Calculated properties

At the WC level, Ag2BiGaSe4 [P1] (P1 order) (remark: doubtful: it includes the strain energy of another functional's geometry) shows a total-energy difference E − E(ordered C2/m) of 2.732 meV atom⁻¹. At the LDA level, tetragonal TlLi₂AsS₄ [I-42m, tetragonal] shows an extinction coefficient κ (λ = 193 nm) of 2.057. At the PBEsol level, tetragonal Co₄Si [I4/m, tetragonal] (magnetic ordering: 120° spiral) shows a net magnetization of 0.00 μB/atom. At the PBEsol level, CdTiN2 [I41/amd] shows a softest optical mode frequency at q = 0 (negative if unstable) of -351.5 cm^-1. According to r²SCAN+D4, Zn3P2O8 [P-1] (-2.25% uniaxial strain along [010], other dimensions held) has a computed direct band gap of 4.356 eV. According to LDA, InAs [P63/mmc] has a computed band gap E_g of 0.00 eV. Experiment gives InAs (phase not stated) a band gap of 0.36 eV (typical value). According to SevenNet-l3i5 (machine-learned potential), Ba4Ta2O9 [P63/m] (+2.4% uniaxial strain along [1-100]) has a ΔE vs. the undeformed cell of 2.853 meV atom⁻¹ and a uniaxial stress (+ tensile, − compressive) of 2.085 GPa. At the MACE-MPA-0 (machine-learned potential) level, hexagonal BaGe₃O₄ [P-62c, hexagonal] shows a ΔE_f of -1.77 eV per atom.